Compound  Space group  Case  Method  Energy of a vacancy of S with the RPA's correction [eV]
CaZrS3  R-3  neutral S vacancy  r2SCAN+rVV10 with the RPA's correction  4.49